orthorhombic Ba₄SeTe₃ (Pmmm, #47) was studied in r2SCAN+D4, where its E_form equals -2.17 eV atom⁻¹.
Within HSE06 hybrid DFT, rhombohedral Cd₂Al₃InO₈ (R3̄m, #166) is found to have an E_form of -2.26 eV atom⁻¹.
CaAlNO (Pmc21) was studied in MACE-MPA-0 (machine-learned potential), where its E_form equals -2.09 eV atom⁻¹.
Within GGA-PBEsol, triclinic AgInGeTeS₃ (P1, #1) is found to have an E_form of -0.32 eV atom⁻¹.
Within r2SCAN meta-GGA, KNaH4N2 (Pm) is found to have an E_form of -0.39 eV atom⁻¹.
InGaN2 (R3m) was studied in PET-OMat-S (machine-learned potential), where its E_form equals -0.17 eV atom⁻¹.
rhombohedral CsSbTe₂ (R3m, #160) was studied in GGA-PBEsol, where its E_form equals -0.51 eV atom⁻¹.
Within HSE06 hybrid DFT, hexagonal SrAu₃Ag₂ (P6/mmm, #191) (remark: doubtful: it includes the strain energy of another functional's geometry) is found to have an E_form of -0.35 eV atom⁻¹.
Within GGA-PBEsol, rhombohedral CrSnS₂ (R3̄m, #166) (remark: not the ground state) is found to have an E_form of -0.56 eV atom⁻¹.
orthorhombic Ca₃YLu₂Rh₆ (Cmmm, #65) was studied in DFT-LDA (remark: doubtful: it includes the strain energy of another functional's geometry), where its E_form equals -0.61 eV atom⁻¹.
trigonal TaNbCN (P3̄m1, #164) was studied in rSCAN, where its E_form equals -0.73 eV atom⁻¹.
Within AM05, orthorhombic Ta₃NbN₄ (Pmm2, #25) (remark: doubtful: it includes the strain energy of another functional's geometry) is found to have an E_form of -1.24 eV atom⁻¹.